First-principles data

r2SCAN on HSE06 geometries gives a nitrogen-on-silicon antisite defect in beta-Si3N4 (+2 charge state, S = 1/2, symmetry close to Cs) a total nitrogen spin population of 0.98 electrons and a total silicon spin population of 0.01 electrons.